Calculated properties

formula, case, theory, remark, result
an O vacancy near the interface of amorphous HfO2 on amorphous SiO2, 0.8 Å into the amorphous SiO2 from interface 1, TASK, one site in one model; a metastable level in HSE06; a lower state of another sort isn't counted; the same calculation in HSE06 missed its lab check, thermodynamic transition level ε(-1/-2) relative to the valence band maximum of amorphous HfO2 4.39 eV
complex of one oxygen vacancy and 2 fluorine atoms near the a-HfO2/a-Al2O3 interface, 0.1 Å into the amorphous Al2O3 from interface 1, TASK, one site in one model; a metastable level in HSE06; includes a wider rearrangement of the stack; involves a charge at which the stack's own anions bond to each other; its depth differs with its charge; the same calculation in HSE06 missed its lab check, thermodynamic transition level ε(+2/+1) relative to the valence band maximum of amorphous HfO2 0.49 eV
nitrogen interstitial near the heterointerface of an amorphous HfO2 film on amorphous In3GaZn2O8, "0.6 Å into the amorphous In3GaZn2O8 from interface 2, bonded to 2 O at charge +3, bonded to 2 Hf + 1 In + 1 O at charge -1", HSE, one site in one model; the glass itself may hold the carrier; includes a wider rearrangement of the stack; not converged with the cell's size; this method missed its lab check, thermodynamic transition level ε(+2/+1) relative to the valence band maximum of amorphous HfO2 1.92 eV; E_CBM(a-HfO2) − ε(+2/+1) 3.63 eV; thermodynamic transition level ε(+1/0) relative to the valence band maximum of amorphous In3GaZn2O8 2.06 eV; E_CBM(a-In3GaZn2O8) − ε(+1/0) 0.21 eV; thermodynamic transition level ε(+1/0) relative to the valence band maximum of amorphous HfO2 2.04 eV; E_CBM(a-HfO2) − ε(+1/0) 3.51 eV